AgAl3 in #139; r2SCAN; Debye temperature (elastic) 330.0 K
NbTi3N4 in #65; r2SCAN; Debye temperature (elastic) 857.7 K